First-principles data

monoclinic SrAg<sub>2</sub>Te<sub>2</sub>(001) surface [#15], 10.1 Å slab by hybrid DFT (HSE06) => ionization energy 5.21 eV
tetragonal Zn<sub>2</sub>OSe(110) surface [#122], 5.4 Å slab by DFT (r2SCAN) => ionization energy 5.95 eV
cubic KTlCl<sub>2</sub>(110) surface [#225], 8.0 Å slab by TASK => ionization energy 5.98 eV
MgLu2TiO6 [P21/c], (010) surface, 8.3 Å film by r2SCAN+rVV10 => ionization energy 6.25 eV
tetragonal Li<sub>2</sub>SrGeS<sub>4</sub>(100) surface [#121], 6.5 Å slab by DFT (r2SCAN) => ionization energy 6.87 eV
orthorhombic InAlAsSb(100) surface [#31], 6.5 Å slab by DFT (r2SCAN) => ionization energy 5.38 eV
Pb3SeTe2 [Immm], (001) surface, 20.1 Å film by DFT (LDA) => ionization energy 4.84 eV
ZrI<sub>2</sub>, point defect Br<sub>I</sub> (site 1 of 2) in a sheet, 1/24 substitution by r2SCAN+D3(BJ)-ATM => ionization energy 4.30 eV
rhombohedral CdSnAsSb(11-20) surface [#160], 4.4 Å slab by hybrid DFT (HSE06) => ionization energy 5.41 eV
Hf2SnS5Se, neutral Se-on-S antisite (site 2 of 5) in a sheet, 27-atom cell by DFT (PBEsol) (remark: doubtful) => ionization energy 6.20 eV
monoclinic TaMoReS<sub>6</sub> [#8], freestanding sheet, 2-layer stack by rev-vdW-DF2 (remark: doubtful) => ionization energy 5.50 eV
CaPb<sub>2</sub>Br<sub>6</sub>, freestanding sheet by DFT (PBEsol) => ionization energy 6.93 eV
orthorhombic YTaN<sub>2</sub>O(100) surface [#62], 8.5 Å slab by hybrid DFT (HSE06) => ionization energy 5.86 eV
orthorhombic UCdO<sub>4</sub>(010) surface [#65], 10.6 Å slab by DFT (PBEsol) => ionization energy 6.77 eV
tetragonal Hg<sub>3</sub>STe<sub>2</sub>(100) surface [#119], 4.5 Å slab by TASK => ionization energy 5.17 eV
CuAlSe2 [R3m], (11-20) surface, 11.9 Å film by DFT (PBEsol) => ionization energy 4.88 eV
Cd2GeSe4 [I-42m], (101) surface, 5.2 Å film by hybrid DFT (HSE06) => ionization energy 6.54 eV
monoclinic Bi<sub>2</sub>Sb<sub>2</sub>STe<sub>5</sub> [#10], freestanding sheet, 2-layer stack by sX-LDA => ionization energy 5.44 eV
BiMnO3 [Pnma], (100) surface, 5.6 Å film by DFT (PBEsol) => ionization energy 4.88 eV
hexagonal Cd<sub>3</sub>SSe<sub>2</sub>(10-10) surface [#186], 7.3 Å slab by DFT (r2SCAN) => ionization energy 5.97 eV
rhombohedral La<sub>2</sub>ZnCrO<sub>6</sub>(11-20) surface [#148], 8.3 Å slab by hybrid DFT (HSE06) => ionization energy 6.37 eV
In2AlAs3 [P63mc], (10-10) surface, 10.9 Å film by hybrid DFT (HSE06) => ionization energy 5.31 eV
InNbO3, neutral In vacancy in a sheet, 30-atom cell by DFT (r2SCAN) (remark: doubtful) => ionization energy 5.86 eV
rhombohedral UO<sub>2</sub>F<sub>2</sub> [#166], freestanding sheet, 4-layer stack by SOGGA => ionization energy 8.60 eV